- Ir(111) coating on CdF2(110) (fluorite type): r2SCAN+rVV10 with HSE06 band edges electron Schottky barrier 1.28 eV
- film of Os on AlGaSb2(110): r2SCAN with HSE06 band edges (remark: this method failed a lab check: a barrier's change between two contacts on one III–V crystal; this method failed a lab check: a barrier's change between two nitrides or other such compounds on Si or Ge) electron Schottky barrier 0.159 eV, hole Schottky barrier 0.689 eV
- P63/mmc C(0001) on P3121 AlPO4(0001): r2SCAN+rVV10 with HSE06 band edges (remark: this method failed a lab check: a barrier's change between two metals on one substrate) electron Schottky barrier 1.19 eV, hole Schottky barrier 6.65 eV
- Fddd Sc2Se3(001) on Pnma YAlO3(001): r2SCAN+rVV10 with HSE06 band edges ΔEv (film relative to the substrate) 3.45 eV, ΔEc (film relative to the substrate) -2.65 eV
- Re(0001)/BaGeO3(001) interface: r2SCAN+rVV10 with HSE06 band edges (remark: this method failed a lab check: a barrier's change between two metals on one substrate) electron Schottky barrier 0.208 eV, hole Schottky barrier 5.30 eV
- TiGa3(101)/hexagonal ZnS(10-10) [4H polytype] junction: r2SCAN+rVV10 (remark: this method failed a lab check: work of separation) work of separation (WoS) 1.27 J m-2
- film of TiN on AlSb(110): r2SCAN γ_int 1.74 J m-2
- AlP(100)/Sb2Se3(100) heterointerface: r2SCAN+rVV10 with HSE06 band edges ΔEv (film relative to the substrate) -0.0385 eV, ΔEc (film relative to the substrate) 0.886 eV
- P4/nmm HfSiS(001) on Fm-3m Au(111): r2SCAN+rVV10 work of separation (WoS) 0.786 J m-2, shortest film–substrate distance 2.58 Å, contact potential difference Φ(film) − Φ(substrate) -0.485 eV
- P4/mmm TiAl(101) on R-3c Ga2O3(0001): r2SCAN+rVV10 shortest film–substrate distance 2.11 Å, interface dipole Δ 0.391 eV
- Pnma BaH2(100) on P4mm BaTiO3(100): r2SCAN+rVV10 with HSE06 band edges ΔEv (film relative to the substrate) 1.54 eV, ΔEc (film relative to the substrate) 2.14 eV
- Bi(0001) coating on NaTaO3(001) (orthorhombic perovskite type): r2SCAN+rVV10 (remark: this method failed a lab check: a work of adhesion's change between two substrates) interfacial cleavage energy 0.310 J m-2, min(W_sep, 2γ_metal) 0.311 J m-2
- amorphous InPO4 on GaN: dielectric-dependent PBE0 (remark: a learned potential made the glass) computed insulator bandgap Eg 5.99 eV
- Tl1 Zn1 Zr6 (space group P4/mmm, No. 123): r2SCAN ρ_calc 7.92 g/cm³, formation energy ΔEcp relative to the most competing phases 25 meV per atom, cohesive energy Ec 4.85 eV/atom, DOS(EF) 0.88 per eV per atom
- NiSi2 on AlSb(001): r2SCAN γ_int 0.845 J m-2
- Hf gate on a-ZrO2: r2SCAN (remark: a learned potential made the glass; this method failed a lab check: effective work function on HfO₂) effective gate work function φm,eff 3.73 eV
- P63/mmc Zr(0001) on P4/nmm SnO(001): r2SCAN+rVV10 with HSE06 band edges (remark: this method failed a lab check: a barrier's change between two metals on one substrate) electron Schottky barrier -0.236 eV, hole Schottky barrier 0.478 eV
- Re(0001) on HfO2(−111) (baddeleyite structure): r2SCAN+rVV10 (remark: this method failed a lab check: a work of adhesion's change between two substrates) interfacial cleavage energy 1.60 J m-2, min(W_sep, 2γ_metal) 1.60 J m-2, equilibrium wetting angle θeq 120 °
- Tm2O3(110)/BeSe(110) heterointerface: r2SCAN+rVV10 with HSE06 band edges (remark: 4f levels left out) ΔEv (film relative to the substrate) -2.79 eV, ΔEc (film relative to the substrate) -0.482 eV
- Au(001) coating on BaF2(110) (fluorite type): r2SCAN+rVV10 (remark: this method failed a lab check: a work of adhesion's change between two substrates) interfacial cleavage energy 0.380 J m-2, min(W_sep, 2γ_metal) 0.385 J m-2, equilibrium wetting angle θeq 136 °
- Pnnm RuSb2(101) on Fm-3m MgO(100): r2SCAN+rVV10 with HSE06 band edges ΔEv (film relative to the substrate) 3.16 eV, ΔEc (film relative to the substrate) -3.01 eV
- LaTe(100)/LaMg3(111) junction: r2SCAN+rVV10 shortest film–substrate distance 2.88 Å
- V3Sn(110)/ZnSe(110) interface: r2SCAN+rVV10 with HSE06 band edges (remark: this method failed a lab check: a barrier's change between two metals on one substrate) electron Schottky barrier 0.280 eV, hole Schottky barrier 2.06 eV
- Cu(110)/CaSO4(001) junction, coincidence cell 3: r2SCAN+rVV10 (remark: this method failed a lab check: work of separation) work of separation (WoS) 0.517 J m-2
- IrP3(110)/CuInS2(110) heterointerface: r2SCAN+rVV10 with HSE06 band edges ΔEv (film relative to the substrate) 1.17 eV, ΔEc (film relative to the substrate) 0.679 eV
- In(001)/Bi2Ir2O7(100) junction: r2SCAN+rVV10 work of separation (WoS) 2.01 J m-2, shortest film–substrate distance 2.13 Å, contact potential difference Φ(film) − Φ(substrate) -0.420 eV
- rhombohedral CuAlO2(01-12)/CuInO2(11-20) junction: r2SCAN+rVV10 work of separation (WoS) 1.02 J m-2, shortest film–substrate distance 1.85 Å, interface dipole Δ 0.730 eV
- P42/mnm RuO2(100) on R-3m NaTlO2(10-14): r2SCAN+rVV10 shortest film–substrate distance 1.91 Å, interface dipole Δ 1.35 eV
- CsAu(110)/AgCuS(110) junction, coincidence cell 2: r2SCAN+rVV10 work of separation (WoS) 0.768 J m-2, shortest film–substrate distance 2.50 Å, interface dipole Δ -2.16 eV
- BiMgNi2O6 (space group R3): r2SCAN+rVV10 formation energy per atom -1.48 eV/atom
- Pd(111)/SrBi2O4(100) interface: r2SCAN+rVV10 with HSE06 band edges (remark: this method failed a lab check: a barrier's change between two metals on one substrate) electron Schottky barrier 1.75 eV, hole Schottky barrier 1.78 eV
- I4/mmm ZrAl3(001) on P-4m2 InGaSb2(001) [zincblende (100)]: r2SCAN+rVV10 shortest film–substrate distance 2.77 Å, interface dipole Δ -0.119 eV